DFT results

Crystal & Space group & Theory & Remark & GaAlS$_{3}$–InAlS$_{3}$ mixing energy (R3c endmembers as reference) [meV/atom] \\
\hline
InGaAl2S6 & R3 & PBEsol+D3(BJ) & doubtful: it includes the strain energy of another functional's geometry & 4.523 \\